Simulation summary

## quartz (SiO2) (P3_221), N–As complex (N_O–As_Si), charge 0, atom: O with 1 Si at 1.64 Å and 1 As at 1.72 Å, 1.7 Å from the defect
PBEsol ΔSCF on r2SCAN geometries results
remark: such values missed their lab check
O 1s binding energy shift with respect to the pristine bulk: 0.18 eV

## InGaZnO4 (P2/m), Si on Ga's site next to a vacancy of O, Ga and Zn ordered in rows, charge +1, on the O site with 2 Ga at 1.88 to 2.15 Å and 2 Zn at 1.97 Å, atom: O with 1 Si at 1.63 Å and 2 Zn at 2.05 to 2.06 Å, 1.6 Å from the defect
HSE06 ΔSCF on r2SCAN geometries results
remark: such values missed their lab check
O 1s BE shift referenced to the same crystallographic site in the pristine host: 0.99 eV
O 1s binding energy minus its site-averaged value in the defect-free lattice: 1.05 eV